First-principles data

When rhombohedral PbSnTe2 [R-3m] is calculated with HSE06, the computed band gap is 0.7 eV.
We ran Boltzmann equation in r2SCAN on tetragonal Ag2MgGeS4 [I-4] and found that its share of the lattice thermal conductivity that is tunnelling between modes at 300 K by the Boltzmann equation in r2SCAN is 21.96 %, its ratio of the lattice thermal conductivity in r2SCAN at 300 K in the best direction to that in the worst is 1.16, its lattice thermal conductivity in r2SCAN at 300 K in the worst direction is 0.61 W/(m K), its mean width of the phonons, as a share of their frequency, in r2SCAN at 300 K is 5.1 % and its mean lattice thermal conductivity at 300 K by the Boltzmann equation in r2SCAN is 0.68 W/(m K).
We ran r2SCAN on tetragonal NaAcS2 [I4_1/amd] and found that its bulk modulus is 41 GPa.
When the (20-1) surface of SiSb [C2/m] is calculated with r2SCAN+D4, the surface energy is 0.1 J/m².
We ran r2SCAN with independent particles and r2SCANh's gap, where absorption reaches 1 per μm on monoclinic Sc2(SeO3)2(SeO4) [P2_1/c] (gap: own, wavelength: 266, thickness: 500) (remark: by direct transitions alone, 0.09 eV above the indirect gap) and found that its photon energy at which absorption reaches 1 per μm is 5.57 eV.
We ran r2SCAN+rVV10 on MgSn2Sb2 [Cmc21] and found that its shear modulus is 15 GPa and its Young's modulus is 39 GPa.
We ran r2SCAN on the rhombohedral Tb2RhAl3 (11-20) surface [R-3m] and found that its surface energy is 1.5 J/m².
When triclinic Hg2CdO2(SO4) [P-1] (element: O, site: O2) is calculated with BSE on r2SCAN, the depth of the O K edge's first peak under the conduction band by the Bethe-Salpeter equation is 0.2 eV and the linear dichroism of the O K edge is 5.46 Mb.